DFT results

crystal; method; remark; result
I4/mmm TiAl3(101) on P4/mmm NbIr(101); r²SCAN+rVV10; -; "work per unit area to separate the interface into two free surfaces 4.12 J m-2; minimum interfacial distance 2.43 angstrom; Φ(TiAl₃) − Φ(NbIr) 0.0915 eV"
R-3m Pt3Te4(0001) on Pnma BaCu2S2(101); r²SCAN+rVV10; this method failed a lab check: work of separation; work per unit area to separate the interface into two free surfaces 0.666 J m-2